- Ru<sub>3</sub>Ta<sub>5</sub> (space group Im-3m, no. 229), spin-orbit: if heavy: Ziman's formula (on r2SCAN's electron-phonon coupling, with PBEsol's spin-orbit correction) temperature coefficient of the phonon-limited resistivity at 300 K (r2SCAN, with any spin-orbit correction) 0.361 % per K
- Au<sub>2</sub>Ag<sub>3</sub>K (space group P6/mmm, no. 191), spin-orbit: if heavy: Ziman's formula (on r2SCAN's electron-phonon coupling, with PBEsol's spin-orbit correction) temperature coefficient of the phonon-limited resistivity at 300 K (r2SCAN, with any spin-orbit correction) 0.340 % per K
- AlHf<sub>2</sub>N MAX phase (space group P6<sub>3</sub>/mmc, no. 194), spin-orbit: if heavy: Ziman's formula (on r2SCAN's electron-phonon coupling, with PBEsol's spin-orbit correction) temperature coefficient of the phonon-limited resistivity at 300 K (r2SCAN, with any spin-orbit correction) 0.400 % per K
- MoTaN (space group P4/nmm, no. 129): Ziman's formula (on r2SCAN's electron-phonon coupling, with PBEsol's spin-orbit correction) temperature coefficient of the phonon-limited resistivity at 300 K (r2SCAN, with any spin-orbit correction) 0.387 % per K
- Ta2CN (space group P63/mmc), spin-orbit: if heavy: Ziman's formula (on r2SCAN's electron-phonon coupling, with PBEsol's spin-orbit correction) temperature coefficient of the phonon-limited resistivity at 300 K (r2SCAN, with any spin-orbit correction) 0.416 % per K
- SnCo<sub>3</sub>Ge<sub>2</sub> (space group P-62m, no. 189): Ziman's formula (on r2SCAN's electron-phonon coupling, with PBEsol's spin-orbit correction) temperature coefficient of the phonon-limited resistivity at 300 K (r2SCAN, with any spin-orbit correction) 0.369 % per K
- PdIrMg<sub>4</sub> (space group I422, no. 97), spin-orbit: if heavy: Ziman's formula (on r2SCAN's electron-phonon coupling, with PBEsol's spin-orbit correction) temperature coefficient of the phonon-limited resistivity at 300 K (r2SCAN, with any spin-orbit correction) 0.366 % per K
- Mo<sub>3</sub>Nb<sub>2</sub>Ta (space group P-3m1, no. 164), spin-orbit: if heavy: Ziman's formula (on r2SCAN's electron-phonon coupling, with PBEsol's spin-orbit correction) temperature coefficient of the phonon-limited resistivity at 300 K (r2SCAN, with any spin-orbit correction) 0.376 % per K
- Hf4C3 (space group C2/m), spin-orbit: if heavy: Ziman's formula (on r2SCAN's electron-phonon coupling, with PBEsol's spin-orbit correction) temperature coefficient of the phonon-limited resistivity at 300 K (r2SCAN, with any spin-orbit correction) 0.456 % per K
- WVC (space group P2<sub>1</sub>2<sub>1</sub>2, no. 18), spin-orbit: if heavy: Ziman's formula (on r2SCAN's electron-phonon coupling, with PBEsol's spin-orbit correction) temperature coefficient of the phonon-limited resistivity at 300 K (r2SCAN, with any spin-orbit correction) 0.407 % per K
- Ga<sub>2</sub>MoNbHf (space group Cmmm, no. 65), spin-orbit: if heavy: Ziman's formula (on r2SCAN's electron-phonon coupling, with PBEsol's spin-orbit correction) temperature coefficient of the phonon-limited resistivity at 300 K (r2SCAN, with any spin-orbit correction) 0.371 % per K
- ZrTaB4 (space group P6/mmm), spin-orbit: if heavy: Ziman's formula (on r2SCAN's electron-phonon coupling, with PBEsol's spin-orbit correction) temperature coefficient of the phonon-limited resistivity at 300 K (r2SCAN, with any spin-orbit correction) 0.479 % per K
- SnIr<sub>2</sub>Sb (space group Pmc2<sub>1</sub>, no. 26): Ziman's formula (on r2SCAN's electron-phonon coupling, with PBEsol's spin-orbit correction) temperature coefficient of the phonon-limited resistivity at 300 K (r2SCAN, with any spin-orbit correction) 0.348 % per K
- V3WRe (space group I4mm), spin-orbit: if heavy: Ziman's formula (on r2SCAN's electron-phonon coupling, with PBEsol's spin-orbit correction) temperature coefficient of the phonon-limited resistivity at 300 K (r2SCAN, with any spin-orbit correction) 0.397 % per K
- Hf<sub>2</sub>CN (space group I4<sub>1</sub>/amd, no. 141), spin-orbit: if heavy: Ziman's formula (on r2SCAN's electron-phonon coupling, with PBEsol's spin-orbit correction) temperature coefficient of the phonon-limited resistivity at 300 K (r2SCAN, with any spin-orbit correction) 0.461 % per K
- La<sub>3</sub>Sb<sub>2</sub>Te (space group Immm, no. 71), spin-orbit: if heavy: Ziman's formula (on r2SCAN's electron-phonon coupling, with PBEsol's spin-orbit correction) temperature coefficient of the phonon-limited resistivity at 300 K (r2SCAN, with any spin-orbit correction) 0.349 % per K